We ran DFT-r2SCAN on the (113) tetragonal YNiC surface (No. 131) (no spin) and found that its E_vac − EF is 2.9 eV.
When the (013) surface of NbCoSi (Pnma) (no spin) is calculated with DFT-r2SCAN, the E_vac − EF is 4.4 eV.
When the (130) orthorhombic Hf4ZnN2 surface (No. 63) is calculated with DFT-r2SCAN, the E_vac − EF is 3.7 eV.
We ran DFT-r2SCAN on the (211) cubic Y12Ni6Cd surface (No. 204) and found that its E_vac − EF is 3.0 eV.
We ran DFT-PBEsol on the (110) orthorhombic LaNiSi2 surface (No. 63) (no spin) and found that its E_vac − EF is 2.9 eV.
When the (10-13) trigonal Y2MgS3 surface (No. 164) is calculated with DFT-r2SCAN, the E_vac − EF is 2.7 eV.
We ran DFT-r2SCAN on the (114) tetragonal Li3Pd4Sb surface (No. 139) and found that its E_vac − EF is 4.0 eV.
We ran DFT-r2SCAN on the (111) surface of Gd3AlO (Pm-3m) and found that its E_vac − EF is 3.5 eV.
We ran DFT-r2SCAN on the (112) orthorhombic Y2Ni2Al surface (No. 71) (no spin) and found that its E_vac − EF is 3.5 eV.
When the (10-1) surface of Y6CN2 (C2/m) is calculated with DFT-r2SCAN, the E_vac − EF is 3.3 eV.
We ran DFT-r2SCAN on the (010) orthorhombic Ca2Zn7Ga surface (No. 38) and found that its E_vac − EF is 4.0 eV.
When the (102) orthorhombic SrMgIn2 surface (No. 62) is calculated with r2SCAN+rVV10, the E_vac − EF is 2.8 eV.